Calculated properties

GeSi5C5Sn (P3m1, No. 156)
functional: GFN1-xTB (tight binding)
density of electronic states g(E) within roughly 0.4 eV on either side of the Fermi level: 0.076 states/eV per atom
G_VRH: 87.67 GPa
isotropic Young's modulus in the Voigt–Reuss–Hill (VRH) scheme: 222.4 GPa
stiffness matrix element C11: 290.5 GPa
stiffness matrix element C12: 77.42 GPa
stiffness matrix element C13: 93.25 GPa

(110) RuCoPtNi surface (P4mm, No. 99), 7.4 Å thick film
functional: DFT-PBEsol
density of electronic states g(E) within roughly 0.2 eV on either side of the Fermi level: 1.509 states/eV per atom
spin polarization near E_F: -5.03 %
highest spin magnetic moment among all atomic sites: 1.550 Bohr magnetons

MoReS4 (C2/m, No. 12)
functional: PBE+D3(BJ)
lattice parameter along the a axis: 24.71 angstrom
unit cell dimension b: 3.112 angstrom
c-axis lattice parameter: 5.447 angstrom
crystal density: 6.668 g/cm3
mean NN distance: 2.385 angstrom
conventional unit-cell parameter β: 102.6 degrees

Hf2TiN3 (P-3m1, No. 164), Hf_Ti^{0} defect, simulation box of 24 atoms
functional: DFT-PBEsol
average nearest-neighbor outward relaxation at the defect site: 0.030 angstrom
maximum host-atom displacement: 0.032 angstrom

MnPS3, V_Mn^{0} defect in a sheet, simulation box of 30 atoms
functional: DFT-PBEsol
remark: not the ground state
work function Φ: 5.4 eV

Li3Mg2 (P3m1), Cu substituting for Li (site 2 of 6), 1 in 24
functional: DFT-PBEsol
density of electronic states g(E) within roughly 0.4 eV on either side of the Fermi level: 0.441 states/eV per atom

YPt5 (P6/mmm, No. 191), Sc_Y defect, 1/6 substitution
functional: DFT-r2SCAN
density of electronic states g(E) within roughly 0.4 eV on either side of the Fermi level: 0.635 states/eV per atom

GeSb2Te4 (R3m), sheet, 1 layer
functional: DFT (LDA)
remark: doubtful
conduction band minimum below the vacuum level: 4.9 eV